Calculated properties

compound, symmetry, case, functional, result
MnCo₂Ni, Pmm2, -, DFT-PBE, N(E) within ~0.2 eV of EF 1.471 states/eV per atom; average Fermi velocity 1.856 10⁵ m/s; degree of spin polarisation around EF 16.58 %; maximum spin magnetic moment on a single atom 2.247 Bohr magnetons
Sr2AuC, Cmcm, "(001) surface, 12.5 Å film", DFT-PBEsol, N(E) within ~0.2 eV of EF 0.883 states/eV per atom
MoSi2, -, "(001) film, about 8 Å thick, with As for the outermost Si", rSCAN, N(E) within ~0.2 eV of EF 0.621 states/eV per atom
(112̄0) Mn₂BiAs surface, P6̄m2, film 7.6 angstroms in thickness, WC, N(E) within ~0.2 eV of EF 0.551 states/eV per atom; degree of spin polarisation around EF -4.46 %; maximum spin magnetic moment on a single atom 3.406 Bohr magnetons